| Crystal | System | Method | Remark | Result |
|---|---|---|---|---|
| fluorinated m-HfO2(-111) with 18.3 F/nm² | reaction Hf* + F* + C2H6(g) → Hf(C2H5)* + HF(g) at a top Hf atom (originally bonded to already come out onto the surface, 6.3 Å from its site, and has 6 F), rebuilt surface, 1.31 nm² simulation cell | r²SCAN+rVV10 | not checked against measurements; the surface has many rebuilt forms, and lower ones may exist; the surface is metastable, as it has a lower form | reaction energy of the ligand's uptake 2.41 eV |
| Zr at the (10-11)[1-210] symmetric tilt grain boundary of hcp Ru | most stable site, solute coverage of 1 atom per 0.66 nm² | DFT-r2SCAN | - | shortest Zr-Ru distance from the solute 2.67 Å; Bader charge of the Zr solute 1.60 e; Voronoi volume of the Zr solute 15.1 Å³ |